c-silicon, vacancy-mediated Ge diffusion on the Si sublattice, path: the lowest for long-range travel, charge 0 | DD-r2SCAN | migration barrier: 0.55 eV
α-titanium (P6$_{3}$/mmc), vacancy-mediated Ag diffusion on the Ti sublattice, path: the lowest for long-range travel within one plane | RPBE | migration barrier: 0.66 eV
Mo (Im-3m), Sn migration by the vacancy mechanism, path: the lowest for long-range travel, on Mo's site, paired with a vacancy of Mo | DFT (r2SCAN) | migration barrier: 1.80 eV
the Ni adatom on Al-terminated D513 Ni2Al3(0001), ideal cut, lowest-energy termination | RPBE (remark: the same calculation in r2SCAN missed its lab check on pure metals' adatoms; this ideal face wouldn't be stable in equilibrium) | migration barrier: 1.36 eV | activation energy of diffusion, formation plus migration (stoichiometric crystal at 300 °C): 1.95 eV
wurtzite gallium nitride (P6$_{3}$mc), diffusion of interstitial Ni, path: the lowest for long-range travel within one plane, charge 0 | DFT (r2SCAN) (remark: not checked against measurements) | migration barrier: 0.94 eV | migration volume (positive if pressure raises the barrier): 0.4 Å³ | slope of the migration barrier with tensile biaxial strain in the (001) plane: 49 meV/% | slope of the migration barrier with tensile strain under uniaxial stress along [100] (minimum over orientations): -4 meV/% | slope of the migration barrier with tensile strain under uniaxial stress along [100] (maximum over orientations): 29 meV/%
Cu (Fm-3m), B migration by the interstitial mechanism, path: the lowest for long-range travel | DFT (PBEsol) | migration barrier: 0.95 eV
Pt$_{2}$Al$_{3}$ (P-3m1), Pt$_{i}$ | RPBE (remark: the same calculation in r2SCAN missed its lab check on diffusion in compounds; a lower path may exist) | migration barrier (along c): 2.87 eV | activation energy of diffusion, formation plus migration (along c, stoichiometric crystal at 300 °C): 4.24 eV
carbon (Fd-3m), diffusion of interstitial Co, path: the lowest for long-range travel, charge 0 | DFT (PBEsol) | migration barrier: 0.23 eV
Al$_{2}$Sc (Fd-3m), Al$_{i}$ | DFT (r2SCAN) (remark: this method missed its lab check on diffusion in compounds; a lower path may exist) | migration barrier: 0.22 eV | activation energy of diffusion, formation plus migration (stoichiometric crystal at 300 °C): 4.17 eV | migration barrier counted from the lowest metastable state on its path: 0.07 eV
diffusion of the Ni self-interstitial along the metastable form of the coincidence interface of NiAl(110) with N-terminated wurtzite AlN(000-1), matched at 8:11 surface cells, rotated by 12.4°, AlN strained by 3.7% and -2.7% | DFT (PBEsol) (remark: the same calculation in r2SCAN missed its lab check; an idealized interface; the defect's lowest form includes an antisite, and might come apart; a path might leave an antisite behind; may depend on the cell's width; the clean interface may be only metastable) | migration barrier (along [001]): 2.42 eV | migration barrier in the easiest direction minus the bulk's: 0.82 eV | migration barrier in the easiest direction minus the bulk's, plus the segregation energy: -2.98 eV
TiTaN2 (I41/amd), Ru migration by the vacancy mechanism, an ordered alloy, on N's site, paired with a vacancy of N | optB86b-vdW on r2SCAN geometries (remark: not checked against measurements; activation energies built on it missed their lab check) | migration barrier (in all three dimensions): 2.23 eV | top of the highest hop in which the guest moves (above the lowest guest-vacancy pair): 2.23 eV
rhodium (Fm-3m), vacancy-mediated Ir diffusion, on Rh's site, paired with a vacancy of Rh | PBEsol on r2SCAN geometries (remark: not checked against measurements) | migration barrier (in all three dimensions): 2.48 eV | top of the highest hop in which the guest moves (above the lowest guest-vacancy pair): 2.48 eV | solute-vacancy binding energy (positive if they attract): 0.04 eV
ditantalum nitride (P-31m), vacancy-mediated Au diffusion, on Ta's site, paired with a vacancy of Ta | RPBE on r2SCAN geometries (remark: not checked against measurements; activation energies built on it missed their lab check) | migration barrier (within the (001) plane): 3.97 eV | upper bound on the migration barrier (in all three dimensions): 4.02 eV | top of the highest hop in which the guest moves (above the lowest guest-vacancy pair): 1.87 eV
rock salt magnesium oxide, diffusion of interstitial B, path: the lowest for long-range travel, charge -1 | hybrid DFT (HSE06) (remark: not checked against measurements) | migration barrier: 3.12 eV | migration volume (positive if pressure raises the barrier): 2.5 Å³
Cu$_{2}$Al$_{3}$ (P-3m1), Cu$_{i}$ | DFT (r2SCAN) (remark: this method missed its lab check on diffusion in compounds; a lower path may exist) | migration barrier (along c): 1.90 eV | activation energy of diffusion, formation plus migration (along c, stoichiometric crystal at 300 °C): 2.31 eV
InGaZnO4 (P2/m), As migration by the interstitial mechanism, with its cations ordered, path: the lowest for long-range travel along one line, charge +3 | DFT (PBEsol) (remark: not checked against measurements) | migration barrier: 1.27 eV